Computed values

Zr₂HfN₃ (P3̄m1) | r2SCAN | enthalpy of formation: -1.9 eV per atom
Ba₂NCl (R3̄m) | PBEsol (remark: without LO-TO splitting) | highest optical phonon frequency at Γ: 360 1/cm